Calculated properties

Compound & Symmetry & Case & Method & Remark & E$_{surf}$ [J m⁻²] & experiment \\
\hline
(110)-oriented chalcopyrite magnesium germanium diphosphide surface & - & t$_{film}$ = 8.2 Å & r²SCAN & - & 0.82 & - \\
(110)-oriented Ca$_{2}$Ti$_{2}$MnO$_{8}$ surface & C2/m & t$_{film}$ = 15.6 Å & GGA-PBEsol & - & 0.96 & - \\
(001)-oriented Al$_{4}$GeO$_{8}$ surface & C2/m & t$_{film}$ = 7.6 Å & SevenNet-l3i5 (machine-learned potential) & - & 1.26 & - \\
(11-20)-oriented Ca$_{3}$S$_{2}$Se surface & P-6m2 & t$_{film}$ = 6.0 Å & LDA & doubtful: it includes the strain energy of another functional's geometry & 0.93 & - \\
TiGeSi & C2/c & (001) surface, 6.5 Å film & r²SCAN & - & 1.83 & - \\
(100)-oriented monoclinic cobalt monogermanide surface & C2/m & t$_{film}$ = 11.4 Å & GGA-PBEsol & - & 2.05 & - \\
(001)-oriented Li$_{2}$HOI surface & Pnma & t$_{film}$ = 13.0 Å & r²SCAN & - & 0.24 & - \\
Ag2PdSn & P21/m & (010) surface, 4.7 Å film & SevenNet-l3i5 (machine-learned potential) & - & 0.63 & - \\
(010)-oriented HfZrNbN$_{3}$ surface & Imm2 & t$_{film}$ = 9.0 Å & LDA & doubtful: it includes the strain energy of another functional's geometry & 1.96 & - \\
Li$_{5}$AlO$_{4}$ (pentalithium aluminate) & Pmmn & (010)-oriented surface, t$_{film}$ = 12.8 Å & rigid-ion Morse (force field) & - & 1.02 & - \\
Y2Pd2Pb & P4/mbm & (100) surface, 11.6 Å film & PET-OMat-S (machine-learned potential) & - & 0.98 & - \\
FePd (iron palladium) & P6$_{3}$/mmc & (10-10)-oriented surface, t$_{film}$ = 4.6 Å & r²SCAN+rVV10 & doubtful: it includes the strain energy of another functional's geometry & 1.88 & - \\
(100)-oriented NbVO$_{5}$ surface & Pmn2$_{1}$ & t$_{film}$ = 9.3 Å & LAK & doubtful: it includes the strain energy of another functional's geometry & 0.77 & - \\
beta-Si3N4 & P63/m & (0001) surface, 7.3 Å film & PET-OMat-S (machine-learned potential) & - & 2.72 & Si3N4 (phase not stated): mean surface energy 1.8 J/m² (clean powder surface) \\
SnS2 & Fd-3m & (001) surface, 10.3 Å film & GGA-PBEsol & - & 0.39 & - \\
(010)-oriented Lu$_{2}$YN$_{3}$ surface & Immm & t$_{film}$ = 4.8 Å & GGA-PBE & - & 1.04 & - \\
(001)-oriented monoclinic lanthanum orthotantalate surface & - & t$_{film}$ = 3.8 Å & PET-OMat-S (machine-learned potential) & - & 0.65 & - \\
(110)-oriented CsCl-type LaHg surface & - & t$_{film}$ = 5.5 Å & GGA-PBE & - & 0.72 & - \\
(010)-oriented GaB$_{2}$N$_{2}$As surface & Cm & t$_{film}$ = 6.0 Å & PBE+D3(BJ) & doubtful: it includes the strain energy of another functional's geometry & 0.10 & - \\
(100)-oriented Ag$_{3}$Al surface & I4/mmm & t$_{film}$ = 4.0 Å & EAM (force field) & - & 1.03 & - \\
CuAlO$_{2}$ (copper(I) aluminate) & Pna2$_{1}$ & (100)-oriented surface, t$_{film}$ = 10.4 Å & PBEsol+U & doubtful: it includes the strain energy of another functional's geometry & 1.63 & - \\
(11-20)-oriented ordered AlP$_{0.5}$As$_{0.5}$ surface & R3m & t$_{film}$ = 17.7 Å & MACE-MPA-0 (machine-learned potential) & - & 0.71 & - \\
(100)-oriented pyrite palladium diselenide surface & - & t$_{film}$ = 9.3 Å & MACE-MPA-0 (machine-learned potential) & - & 0.19 & - \\
(100)-oriented NbPSe surface & Immm & t$_{film}$ = 5.1 Å & GGA-PBEsol & - & 1.42 & - \\
(100)-oriented AlPb surface & C2/m & t$_{film}$ = 21.1 Å & MACE-MPA-0 (machine-learned potential) & - & 0.38 & - \\
(110)-oriented cubic zinc(II) sulfide surface & - & t$_{film}$ = 9.5 Å & GGA-PBE & doubtful: it includes the strain energy of another functional's geometry & 0.41 & - \\
AuSbTe2 & R3m & (11-20) surface, 4.1 Å film & RPBE & doubtful: it includes the strain energy of another functional's geometry & 0.10 & - \\
(101)-oriented phi-AgIn$_{2}$ surface & I4/mcm & t$_{film}$ = 8.9 Å & PW91 & doubtful: it includes the strain energy of another functional's geometry & 0.50 & - \\
(11-20)-oriented Ga$_{2}$CS surface & R3m & t$_{film}$ = 7.0 Å & PET-MAD-S 1.6 (machine-learned potential) & - & 1.10 & - \\
(11-20)-oriented Nb$_{3}$VC$_{2}$ surface & P3m1 & t$_{film}$ = 4.6 Å & r²SCAN & - & 3.11 & - \\
(100)-oriented ordered Mg$_{0.5}$Zn$_{0.5}$O surface & Cmmm & t$_{film}$ = 15.7 Å & PET-OMat-S (machine-learned potential) & - & 2.55 & - \\
WMoN2 & P-3m1 & (10-10) surface, 7.3 Å film & GGA-PBEsol & - & 2.30 & - \\